Calculated properties

1. ferroelectric orthorhombic hafnium oxide, Lu on the Hf site, charge +1, spin 1, about C1 symmetry, nucleus: O with 3 Hf at 2.05 to 2.29 Å, 2.36 Å from the atom with the most spin: r2SCAN on HSE06 geometries (remark: a lower, rearranged state exists; the electron may be partly the host's own; in a test radical the isotropic part was over 25% off the all-electron value) isotropic ¹⁷O hyperfine constant A<sub>iso</sub> -25.3 MHz, anisotropic ¹⁷O hyperfine coupling constant b (A∥ = a + 2b) -24.6 MHz
2. ordered In<sub>0.25</sub>Al<sub>0.75</sub>As (P-43m), Ni on the Al site, an ordered alloy: r2SCAN with HSE06 band edges (remark: this method missed its lab check on levels) ZPL energy for electron capture by the 0 charge state 1.51 eV, E<sub>rel</sub> (e⁻ capture at q = 0) 0.21 eV, mean phonon energy E<sub>ph</sub> for capture of an electron by the 0 charge state 23 meV, lower-bound estimate of the Huang–Rhys parameter S for electron trapping in charge state 0 9.1, classical electron capture barrier for charge state 0 2.07 eV, PL FWHM (300 K, electron capture, initial charge 0) 0.25 eV
3. Ge(100)-(2×1), with one OH and one H on each dimer, and every OH on the same side of the row, O atom (in C4H10AlO; bonded to C and Al) of the adsorbed product of the step O-H* + AlMe2(OiPr) → O-AlMe(OiPr)* + CH4, coverage 0.78 per nm²: PBEsol ΔSCF on r2SCAN+rVV10 geometries (remark: not checked against measurements; the product may have lower forms) O 1s core-level shift (CLS) referenced to the O with bonded neighbors C and Al in the free Me2Al(OiPr) molecule -1.75 eV
4. β-Si<sub>3</sub>N<sub>4</sub>(0001) bearing 6.0 NH<sub>2</sub> groups and 6.0 NH groups per nm², reaction N-H* + VCl4 → N-VCl3* + HCl (first ligand exchange), 1.50 nm² cell: HSE06-D3(BJ)//r2SCAN+rVV10 (remark: r2SCAN+rVV10 missed its lab check on barriers; a lower path may exist) E<sub>a</sub> (relative to the adsorbed state) 1.03 eV, transition-state energy relative to the separated reactants -0.13 eV, overall barrier height, largest energy difference between any state and a later, higher one, counting desorption 1.03 eV
5. an O dangling bond (backed by one Ge) with added H near the interface of GeO2 on Ge(001), 5.0 Å into the amorphous GeO2 from interface 2: HSE06 (remark: one site in one model; a lower structure may be missing; not checked against measurements) energy of passivation with H<sub>2</sub> molecules as the source or sink of atoms (E<sub>F</sub> midway between the Ge VBM and CBM, negative if exothermic) -2.71 eV
6. Si0.5Ge0.5(100), with OH on each dimer's Si and H on its Ge, on alternate sides of the row, reacted MoF6 (split into F5Mo (on Ge) and F (on Si)), coverage 0.82 per nm²: r2SCAN on r2SCAN+rVV10 geometries (remark: one random arrangement of the alloy; other products may be lower) vacuum-level shift upon adsorption (vs. the adsorbate-free surface) 0.88 eV
7. bare GaAs(110) surface, N atom (bonded to H and 2 Si, and to Ga of the surface) of intact adsorbed SiMe3(NHSiMe3), coverage 0.74 per nm²: r2SCAN+rVV10 N-H bond distance 1.03 angstrom, N-Si bond distance 1.83 angstrom, distance from adsorbate N to the bonded surface Ga atom 2.24 angstrom, height relative to the topmost heavy atom of the surface before adsorption 1.6 angstrom
8. SiO<sub>2</sub>(101) (α-cristobalite, 4.9 single silanols/nm²), band of the bend of OH bonded to Hf and Zr (the highest in wavenumber of 3 such; one mode per cell) at the reacting site after the step Zr-O-H* + HfCl4 → Zr-O-HfCl3* + HCl (earlier: ZrCl4 binds at O-H and loses Cl as HCl, then H2O replaces the grafted group's Cl with OH, releasing HCl (three times)), 1.6 nm² cell: rev-vdW-DF2 (remark: not checked against measurements; the product may have lower forms) I<sub>IR</sub> per cell (E ⊥ surface) 31 km/mol
9. reaction Al(CH3)* → Al* + CH3* on Al/Ni-terminated NiAl(110) precovered with 5.3 Al(CH3) per nm², 0.94 nm² cell: harmonic transition-state theory on RPBE//rev-vdW-DF2 log10 of the rate constant of the forward reaction in s⁻¹ at 200 °C -9.9, log10 of the rate constant of the forward reaction in s⁻¹ at 300 °C -6.0, log10 of the rate constant of the forward reaction in s⁻¹ at 400 °C -3.3, log10 of the reverse reaction rate per site in s⁻¹ at unit coverages and 300 °C 7.5
10. outward migration of oxygen at the Si/Ti-terminated (0001) surface of Ti<sub>5</sub>Si<sub>3</sub>, the most weakly bound atom of an adsorbed layer of 10.4 O atoms/nm² (5 per cell), with the others left on the surface, from its most stable site up to 2.15 Å deep to that on the surface: r2SCAN+rVV10 + harmonic transition-state theory on rescaled rev-vdW-DF2 geometries and vibrations (remark: not checked against measurements; the slab may have a lower magnetic state; the saddle leads to a state with another adatom moved) log₁₀ rate constant (s⁻¹) at 200 °C -14.9, log₁₀ rate constant (s⁻¹) at 300 °C -10.1, log₁₀ rate constant (s⁻¹) at 400 °C -6.7
11. reaction Ir(cod)(Cp)* → Ir(Cp)* + cod* on Ir(211), cod: 1,5-cyclooctadiene: harmonic transition-state theory on rev-vdW-DF2 (remark: this method missed its lab check on barriers; the barrier may be far too high, as the path may not begin at the reactant's lowest pose; only an estimate, as no saddle converged) log10 of the reverse reaction rate per site in s⁻¹ at unit coverages and 300 °C -40.9, log10 of the reactive sticking coefficient at 300 °C -9.5
12. cubic yttrium oxide (Ia-3), Co on the Y site, charge -2, spin 1, on the Y site with 6 O at a mean 2.28 Å, about C1 symmetry, nucleus: Y with 6 O at 2.23 to 2.34 Å, 3.28 Å from the atom with the most spin: r2SCAN on HSE06 geometries net unpaired spin inside the atomic Voronoi polyhedron -0.029 electrons
13. amorphous In-Ga-Zn oxide (In:Ga:Zn = 1:3:6), O atom (neighbours Zn at 2.03 Å (which has 4 O), Zn at 2.03 Å (4 O), In at 2.14 Å (5 O), In at 2.19 Å (4 O); 3.0 Å from the defect) at an O vacancy holding one H (charge 0; as H on metal; the missing O was bonded to 3 In and 1 Zn; nearest metals Zn at 2.3 Å, In at 2.3 Å, In at 2.3 Å, In at 2.6 Å and In at 3.0 Å): LAK on r2SCAN geometries (remark: not checked against measurements; a learned potential made the glass; it may ionize in a larger cell; this form is never the stable one in HSE06) contact hyperfine parameter for O-17 -181 MHz, principal ¹⁷O HFCC (smallest in magnitude) -172 MHz, ¹⁷O hyperfine principal value (intermediate in magnitude) -172 MHz, ¹⁷O hyperfine tensor eigenvalue of greatest magnitude -199 MHz
14. (100) crystal plane of beta-phase ZrF<sub>4</sub>, as a surface, reaction Zr(tfac)2* + 2 F* → Zr vacancy + ZrF2(tfac)2(g) (tfac = trifluoroacetylacetonate) at a top Zr atom (originally bonded to 6 F), 1.54 nm² cell: HSE06-D3(BJ)//r2SCAN+rVV10 (remark: not checked against measurements; a state may be metastable; crowded by its periodic images) etch product desorption energy 3.61 eV
15. amorphous HfF4, reaction Hf(Me2amd)2* + F* + H(Me2amd)(g) → Hf(Me2amd)3* + HF(g) (Me2amd = N,N'-dimethylacetamidinate) at a top Hf atom (originally bonded to 6 F), 1.39 nm² cell: r2SCAN+rVV10 (remark: not checked against measurements; a state may be metastable; one site of one small amorphous model) reaction energy for uptake of the ligand 1.10 eV
16. one Cs atom on suspended single-layer 1H-WSe<sub>2</sub> with one O substituting for Se on the upper side: RPBE on r2SCAN+rVV10 geometries (remark: not checked against measurements) activation energy for passing through the sheet from above, starting from the landing site 11.10 eV, penetration barrier from below, relative to the landing site 10.69 eV
17. the aqueous oxidation of the Si-Ge bond of Si(GeH3)(SiH3)(OH)-GeH3 (a cluster model of SiGe) by HO2⁻, 3 further explicit waters, etchant at 1 mol/L, multistep oxidation: B3LYP-D4/C-PCM (remark: this method missed its lab check; ωB97M-V's barriers for Ge and SiGe are far above those from measured etch rates) rise in G at 25 °C evaluated between the same two points as the ωB97M-V barrier 48.8 kJ/mol
18. SiO2 on the polar faces of 4H-SiC (model 4), C atom (bonded to 1 C at 1.65 Å and 3 Si at 1.88 to 1.95 Å; 1.2 Å from the defect's centre; 1.3 Å into the 4H-SiC from the interface at the Si face (0001) of 4H-SiC) at a regular C-C bond with added 2 H (charge +2; 0.1 Å into the 4H-SiC from the interface at the Si face (0001) of 4H-SiC) in a stack: PBEsol ΔSCF on HSE06 geometries (remark: atoms' shifts narrowly missed their lab check; one small model of the interface; a bond of the stack has broken; the named bond stays whole, and another breaks) C 1s binding energy shift with respect to the same atom without the defect 1.02 eV, ΔE<sub>B</sub>^initial(C 1s) vs. the same atom without the defect 1.07 eV, final-state component of the C 1s CLS vs. the same atom in the defect-free cell -0.05 eV
19. OsSi (osmium monosilicide) (Pm-3m), self-supporting film (orientation (100), thickness 0.73 nm), 5 atomic layers, both faces Si-terminated: RPBE on rescaled r2SCAN geometries (remark: not checked against measurements) excess energy with respect to bulk at 0 K with diamond-cubic silicon as the reference for surplus atoms 0.418 eV per atom, surface energy per nominal area at 0 K (excess atoms referenced to diamond-cubic Si) 1.90 J/m2
20. wurtzite AlN (P63mc), Be on Al's site next to Ga on Al's site, charge -1, atom: N with 1 Be at 1.82 Å, 2 Al at 1.86 Å and 1 Ga at 1.93 Å, 1.8 Å from the defect: HSE06 ΔSCF on r2SCAN geometries (remark: such values missed their lab check) N 1s core-level shift (CLS) referenced to the ideal bulk crystal -0.86 eV
21. h-boron nitride, pair made of antisite B on the N sublattice and Al on the B site, at the measured lattice, charge -1, spin 1/2, about Cs symmetry, nucleus: Al with 3 N at 1.77 to 2.05 Å and 1 B at 1.91 Å, part of the defect, 1.91 Å from the atom with the most spin: DD-PBE0 on HSE06 geometries (remark: the isotropic part lacks core polarization) isotropic hyperfine parameter a for ²⁷Al 276 MHz, ²⁷Al anisotropic hyperfine constant b (A∥ = a + 2b) 23.7 MHz
22. wurtzite AlN co-doped with Be (4.17% of cation sites) and Zr (4.17% of cation sites), stress-free, one quasi-random Al44Be2Zr2N48 cell, uniform polarization reversal through the layered hexagonal structure: LDA (remark: the same calculation in r2SCAN+rVV10 missed its lab check; real films switch at far lower fields) theoretical intrinsic coercivity from the steepest slope of the polarization-reversal path, forward 23.5 MV/cm, intrinsic coercive field from max. dE/dP along the path, backward switching 23.8 MV/cm
23. TiO<sub>2</sub> (anatase, 8 f.u.) with 1 of the Ti sites occupied by Sr and 1 of the O sites vacant, lowest arrangement found, stress-free, space group P1, the ideal anatase cell's axes a ≤ b: LDA (remark: the same calculation in r2SCAN+rVV10 missed its lab check; the anatase cell is probably only metastable; the anatase cell may be better seen as another phase, as it has trigonal-prismatic sites; the anatase cell is partly reconstructed) ratio of the soft-mode dielectric strength to the ionic permittivity along b 0.14
24. Co in place of Ti at the (131) twin boundary in C54-phase TiSi<sub>2</sub>, 1.37 solute atoms per nm², with a the shortest axis and c the longest: PBEsol (remark: not checked against measurements) minimum E<sub>seg</sub> with respect to an equivalent bulk TiSi<sub>2</sub> site (negative if bound) -0.71 eV